Computed values

## a Si dangling bond (backed by two O and one Si) near the interface of SiO2 on Si(001) (model 2), 0.9 Å into the amorphous SiO2 from interface 1, total charge 0, reaction: Si• + HCl → Si-Cl + H
HSE06 results
remark: one path at one site in one model; not checked against measurements
reaction energy (final less initial state): 0.23 eV

## Si dangling bond back-bonded to two Si and one O near the interface of the HfO2/SiO2/Si(001) stack, 0.6 Å into the Si from interface 1, the upper (001) face of Si against SiO2, total charge 0, reaction: Si-H + H2O → Si-OH + H2
HSE06 results
remark: one path at one site in one model; the molecule starts bonded to another atom; the products have a lower arrangement; not checked against measurements
reaction energy (final less initial state): 1.85 eV

## an As dangling bond (backed by one As, one Ga and one In) near the interface of Al2O3 on As-terminated In0.5Ga0.5As(001), 1.4 Å into the In0.5Ga0.5As from interface 2, the lower As-terminated (001) face of In0.5Ga0.5As against Al2O3, total charge +1, reaction: As-H + H in a bond of the channel → bare As + H2
r2SCAN results
remark: one path at one site in one model; the bonds that change differ from those named; the reactants have a lower arrangement; the products have a lower arrangement; not checked against measurements
reaction energy (final less initial state): 0.65 eV

## Ga dangling bond with two As and one O back-bond near the Al2O3/Ga-terminated GaAs(001) interface, 0.8 Å into the GaAs from interface 1, the upper cation-terminated (001) face of GaAs against Al2O3, total charge 0, reaction: Ga-H + H′2 → Ga-H′ + HH′
RPBE results
remark: one path at one site in one model; the start was held apart, and is no minimum; not checked against measurements
reaction energy (final less initial state): -0.96 eV

## threefold-coordinated Ga atom with one dangling bond and three N neighbours, near the interface between Si3N4 and the polar faces of Al0.25Ga0.75N, 0.6 Å into the Al0.25Ga0.75N from interface 1, the metal face, (0001), of Al0.25Ga0.75N against Si3N4, total charge 0, reaction: Ga-H + HF → Ga-F + H2
HISS results
remark: one path at one site in one model; the bonds that change differ from those named; the start was held apart, and is no minimum; not checked against measurements
reaction energy (final less initial state): -2.51 eV

## oxygen vacancy (V_O) in the vicinity of the Si4O5N2/Si(001) interface, 0.8 Å into the amorphous Si4O5N2 from interface 1, total charge 0, reaction: among the atoms of Si-Si + H2, a step that breaks H-H and forms Si-H and Si-H
HSE06 results
remark: one path at one site in one model; not checked against measurements
reaction energy (final less initial state): -2.21 eV

## threefold-coordinated Si atom with one dangling bond and three N neighbours, near the interface between Si3N4 and the polar faces of GaN, 5.1 Å into the amorphous Si3N4 from interface 2, the N face, (000-1), of GaN against Si3N4, total charge 0, reaction: Si• + HF → Si-F + H
HISS results
remark: one path at one site in one model; the start was held apart, and is no minimum; the path dips below its start; not checked against measurements
reaction energy (final less initial state): -0.38 eV

## a regular Si-N bond near the interface of nitrided SiO2 on the polar faces of 4H-SiC, 0.3 Å into the amorphous SiO2 from interface 1, the Si face, (0001), of 4H-SiC against nitrided SiO2, total charge 0, reaction: Si-N + H2 → Si-H + H-N
RPBE results
remark: one path at one site in one model; not checked against measurements
reaction energy (final less initial state): 0.76 eV

## an N dangling bond (backed by two Si) near the interface of nitrided SiO2 on Si0.75Ge0.25(110) strained to Si, 0.3 Å into the amorphous SiO2 from interface 2, total charge +1, reaction: N-H + H in a bond of the channel → bare N + H2
HSE06 results
remark: one path at one site in one model; the atom ends bonded to another, not bare; not checked against measurements
reaction energy (final less initial state): 0.59 eV

## threefold-coordinated Ga atom with one dangling bond and three N neighbours, near the interface between SiO2 and the polar faces of GaN, 0.7 Å into the GaN from interface 1, the Ga face, (0001), of GaN against SiO2, total charge 0, reaction: Ga-H + H′2 → Ga-H′ + HH′
RPBE results
remark: one path at one site in one model; an end point may not be fully relaxed; the path dips below its end; not checked against measurements
reaction energy (final less initial state): -0.51 eV

## regular network O atom close to the interface in model 2 of amorphous SiO2 on amorphous InGaZnO4, 2.9 Å into the amorphous SiO2 from interface 1, total charge +1, reaction: O-H → H on another O, sought towards the channel's middle
HISS results
remark: one path at one site in one model; may include a change elsewhere in the stack; not checked against measurements
reaction energy (final less initial state): -2.36 eV

## trivalent Si center back-bonded to two Si atoms and one O atom near the Si(001)/Al2O3 interface, 0.6 Å into the Si from interface 1, the upper (001) face of Si against Al2O3, total charge 0, reaction: Si• + HF → Si-F + H
r2SCAN results
remark: one path at one site in one model; the released atom ends up bonded, not free; not checked against measurements
reaction energy (final less initial state): -0.25 eV

## near-interface oxygen vacancy in a-Al2O3/a-InGa3Zn2O8, 0.4 Å into the amorphous Al2O3 from interface 2, total charge +2, reaction: H in the O vacancy + H on a nearby anion → the vacancy + H2
HSE06 results
remark: one path at one site in one model; the H2 is bound to the site; an end point may not be fully relaxed; the end is hardly a minimum; the path dips below its start; the reactants have a lower arrangement; not checked against measurements
reaction energy (final less initial state): 0.58 eV